Q: What does r2SCAN+rVV10 give for RuOClF (Imm2)?
A: The nearest neighbours (Ru–O) is 1.83 Å, the nearest neighbours (Ru–F) is 2.11 Å and the nearest neighbours (Ru–Cl) is 2.30 Å.

Q: What does r2SCAN+rVV10 give for RbSrIrCl6 (P312, trigonal)?
A: The nearest neighbours (Ir–Cl) is 2.36 Å, the nearest neighbours (Sr–Cl) is 2.87 Å and the nearest neighbours (Rb–Cl) is 3.23 Å.

Task: estimate the r2SCAN+rVV10 result for Rb3NbPo4 (I-43m, cubic).
Answer: nearest neighbours (Nb–Po) 2.72 Å and nearest neighbours (Rb–Po) 3.63 Å

Q: What does r²SCAN give for Ni2CoSe4 (Cm, monoclinic)?
A: The nearest neighbours (Co–Se) is 2.35 Å and the nearest neighbours (Ni–Se) is 2.38 Å.